Calculated properties

gas-phase electron–SOCl collision process yielding the SO⁺ fragment ion, a neutral Cl atom and 2 free electrons by ωB97M-V//ωB97X-D3(BJ) (remark: not checked against measurements) -> thermodynamic energy threshold E<sub>thr</sub> at 0 K 12.67 eV
Mo substituting for one Al atom at a depth of 1.1 Å in Al-terminated Al<sub>3</sub>Ta(110) by RPBE on rescaled rev-vdW-DF2 geometries (remark: the same calculation in rev-vdW-DF2 missed its lab check on pure metals) -> Mo-for-Al substitution energy vs. solid molybdenum and aluminum 0.99 eV, energy of the impurity at this site relative to the same kind of site 4.0 Å deep (negative means more stable here) -0.32 eV
α-Al<sub>2</sub>O<sub>3</sub>, Mg dopant on an Al site (Mg<sub>Al</sub>), charge -1, no free-carrier scattering, 1e20 defects/cm³, averaged over directions by HSE06 (partly with r²SCAN force constants) + T-matrix and Boltzmann transport (remark: the same calculation in r2SCAN missed its lab check on dopants that give free carriers; the defect's scattering is probably a little low) -> lattice thermal conductivity at 300 K with defect scattering from force-constant changes only 35.9 W/m·K
Ne + Ru system (two neutral atoms in free space), lowest electronic state found, classical scattering by the repulsive part of the potential, by centre-of-mass energy by scalar-relativistic r²SCAN (remark: not checked against measurements) -> momentum transfer cross-section σ<sub>mt</sub> at a collision energy of 100 eV 3.12 Å², momentum transfer cross-section σ<sub>mt</sub> at a collision energy of 300 eV 1.80 Å², momentum transfer cross-section σ<sub>mt</sub> at a collision energy of 1000 eV 0.915 Å², momentum transfer cross-section σ<sub>mt</sub> at a collision energy of 3000 eV 0.429 Å²
monoclinic HfO2 (P21/c), C on O's site, charge +4, on the O site with 3 Hf at 2.04 to 2.14 Å, atom: C with 2 O at 1.31 to 1.33 Å and 2 Hf at 2.38 to 2.62 Å, part of the defect by HSE06 ΔSCF on r²SCAN geometries (remark: such values missed their lab check) -> C 1s core-level binding energy shift relative to interstitial C in charge state +4 -2.59 eV
Ti-site-substituted CaTiO<sub>3</sub> in the perovskite structure (2 Zr per 8 f.u.), one quasi-random cell, stress-free, space group P21 by r²SCAN+rVV10 (remark: not checked against measurements; functionals give different space groups) -> maximum O displacement from the ideal position 0.67 Å
bare ruthenium(0001), reaction Ru(C6H6)(chd) → Ru(chd)* + C6H6* (Ru(C6H6)(chd) = (benzene)(1,3-cyclohexadiene)ruthenium), 1.01 nm² cell by rev-vdW-DF2//r²SCAN+rVV10 (remark: r2SCAN+rVV10 missed its lab check on barriers; a higher saddle may lie on the way; crowded by its periodic images; the adsorbed molecule has a nearly broken bond; the saddle covers only part of the step) -> ΔE‡ (from the adsorbed state) 0.87 eV
the reaction Al(CH3CH(CH2)CH3)3Cl* → Al(CH3CH(CH2)CH3)3* + Cl* on Al-terminated RuAl(100) by harmonic transition-state theory on RPBE//rev-vdW-DF2 -> lg(k<sub>fwd</sub>/s⁻¹) at 200 °C 5.2, lg(k<sub>fwd</sub>/s⁻¹) at 300 °C 6.6, lg(k<sub>fwd</sub>/s⁻¹) at 400 °C 7.6, log10(k<sub>rev</sub>/s⁻¹) at 300 °C, per site at unit coverages 9.4